DFT results

formula, space group, system, functional, remark, result
Ti2S2TeSe, Pmc21, -, SCAN+rVV10, -, average DOS within approximately ±0.4 eV of the Fermi level 0.330 states/eV per atom
Ta5Pd2, I4/mmm, -, LAK, -, average DOS within approximately ±0.2 eV of the Fermi level 0.775 states/eV per atom
Ge₂SnS₂Te, "P3̄m1, no. 164", -, PET-OMAD-S (machine-learned potential), -, lowest zone-center optical phonon frequency (negative if imaginary) -68.82 cm^-1
La₄NiPdSn₈, "Cm, no. 8", -, SOGGA, doubtful: it includes the strain energy of another functional's geometry, E_form -0.8 eV/atom
C₁₂H₁₀P₂Te₂, "P1, no. 1", -, rVV10, -, conduction-band effective mass 2.34 mₑ
TaNb3N4, C2/c, -, rev-vdW-DF2, -, average DOS within approximately ±0.4 eV of the Fermi level 0.204 states/eV per atom
Hg₃GeO₄, "P1, no. 1", (100) in-plane biaxial strain of +0.75%, r2SCAN+D3(BJ), -, lattice constant a 5.136 Å; length of lattice vector b 5.563 Å; c lattice constant 5.760 Å; D_calc 8.780 g/cm³; mean NN distance 1.895 Å; shortest bond length from Ge to its first coordination sphere 1.739 Å
K₂SI₃Br₃, "Fmm2, no. 42", (001) in-plane biaxial strain of +0.8%, r2SCAN+D3(BJ), -, computed lowest direct band-gap energy E_dir 1.331 eV
Mn2V2Cr3Ru, Pmmm, -, MACE-MPA-0 (machine-learned potential), -, volume 13 Å³/atom
V₃O, "I4̄2m, no. 121", -, DFT-r2SCAN, -, E_form -0.7 eV/atom
Pb₂SnS₃, "I4/mmm, no. 139", -, MACE-MPA-0 (machine-learned potential), -, volume 26 Å³/atom
La₂Pd₂Tl, "P4/mbm, no. 127", -, DFT-r2SCAN, -, volume 25 Å³/atom